Computed values

compound	symmetry	system	functional	remark	result
alpha-aluminum oxide	R-3c	Ge_Al, charge -2, spin 1/2, about C3 symmetry, nucleus: O with 4 Al at 1.87 to 1.99 Å, 2.86 Å from the atom with the most spin, mean of 3 alike	r²SCAN on HSE06 geometries	this charge is never the stable one; in a test radical the isotropic part was over 25% off the all-electron value	isotropic ¹⁷O hyperfine constant A_iso -59.0 MHz; b(¹⁷O) in A∥ = a + 2b -5.71 MHz
4H-silicon carbide	-	Va_C–Mg_Si, on the hexagonal site of C and the quasi-cubic site of Si, magnetic moment 1 μB at charge -1 and 0 μB at charge -2, metastable configuration at charge -1	HISS	such values missed their lab check	vertical photoionisation energy for electron release from charge state -2 0.95 eV; vertical optical emission energy, defect to valence band, charge -2 before capture 2.73 eV
gaseous NiS	-	name: nickel monosulfide	ωB97M-V//ωB97X-D3(BJ)	not checked against measurements; a ground state's spin is unsure	adiabatic electron affinity EA_ad 1.88 eV
H2 adsorbed on bare W(110)	-	coverage 0.88 per nm², reacted: split into 2 × H (on W), 1 H-H bond opened	RPBE	the same calculation in r2SCAN+rVV10 missed its lab check; other products may be lower	ΔE_ads, reactive, from the gas phase (exothermic < 0) -1.28 eV